Calculated properties

ωB97X-D3(BJ) gives the gas-phase ligand exchange ScCp3 + AlH3 → ScHCp2 + AlH2Cp a length of the reacting Sc–C bond in the first reactant of 2.51 angstrom, a Mayer bond order of the reacting Sc-C bond in the first reactant of 1.66, an atomic charge of Sc in the first reactant from Hirshfeld population analysis of 0.43 e, a length of the aluminum–hydrogen bond that reacts in the second reactant of 1.59 angstrom, a Mayer bond order of the second reactant's reacting aluminum–hydrogen bond of 0.95 and a Hirshfeld charge of the aluminum atom in the second reactant of 0.49 e.
ωB97X-D3(BJ) gives gaseous Sc(vinyl)Cl2 (name: dichloro(vinyl)scandium) a Sc(center)–C(ligand) distance of 2.097 angstrom, a Sc(center)–Cl(ligand) distance of 2.295 angstrom, a C–Sc–Cl valence angle of 118 ° and an angle subtended at Sc by two Cl atoms of 123 °.
ωB97X-D3(BJ) gives the gas-phase silylation Sc(MeCp)3 + SiH4 → Sc(MeCp)2(SiH3) + MeCpH (MeCpH: 1-methylcyclopentadiene) a length of the reacting Sc–C bond in the first reactant of 2.50 angstrom, a Mayer bond order of the reacting Sc-C bond in the first reactant of 1.63, an atomic charge of Sc in the first reactant from Hirshfeld population analysis of 0.42 e, a length of the hydrogen–silicon bond that reacts in the second reactant of 1.48 angstrom and a Mayer bond order of the second reactant's reacting hydrogen–silicon bond of 0.96.